Simulation summary

Crystal  Method  Remark  Result
individual Al adatom at the Rh(111) B-step with triangular microfacets  RPBE  the same calculation in r2SCAN+rVV10 missed its lab check on barriers  hopping barrier on the upper terrace 0.175 eV; hopping barrier along the step's foot 0.275 eV; barrier for descending the step by a hop, from its upper edge 0.522 eV; Ehrlich-Schwoebel barrier by a hop (descent saddle less terrace saddle) 0.405 eV; barrier for descending the step by exchange, from its upper edge 0.324 eV; Ehrlich-Schwoebel barrier by exchange (descent saddle less terrace saddle) 0.207 eV
individual Mg adatom at the Hf(0001) B-step with triangular microfacets  GGA-PBEsol  the same calculation in r2SCAN+rVV10 missed its lab check on barriers  hopping barrier on the upper terrace 0.119 eV; hopping barrier along the step's foot 0.254 eV; barrier for descending the step by a hop, from its upper edge 0.744 eV; Ehrlich-Schwoebel barrier by a hop (descent saddle less terrace saddle) 0.667 eV; barrier for descending the step by exchange, from its upper edge 0.915 eV; Ehrlich-Schwoebel barrier by exchange (descent saddle less terrace saddle) 0.838 eV
individual Sb adatom at the Ir(111) B-step with triangular microfacets  r2SCAN+rVV10  this method missed its lab check on barriers; the program warned about an electronic state  hopping barrier on the upper terrace 0.340 eV; hopping barrier along the step's foot 0.690 eV; barrier for descending the step by a hop, from its upper edge 0.617 eV; Ehrlich-Schwoebel barrier by a hop (descent saddle less terrace saddle) 0.108 eV
one In adatom at the A step of Pd(111), the step with a square microfacet  RPBE  the same calculation in r2SCAN+rVV10 missed its lab check on barriers; the slab's magnetism may be an artefact  hopping barrier on the upper terrace 0.076 eV; hopping barrier along the step's foot 0.268 eV; barrier for descending the step by a hop, from its upper edge 0.281 eV; Ehrlich-Schwoebel barrier by a hop (descent saddle less terrace saddle) 0.276 eV; barrier for descending the step by exchange, from its upper edge 0.435 eV; Ehrlich-Schwoebel barrier by exchange (descent saddle less terrace saddle) 0.430 eV